Simulation summary

Crystal  Space group  Case  Theory  Remark  Conduction band minimum below the vacuum level [eV]
SnSSe  P3m1  two-dimensional crystal, 3L  HSE  doubtful  4.85
AlPO4 (aluminum phosphate)  P2_1  (001) facet, 13.5 Å thick film  HSE06@PBE  -  2.85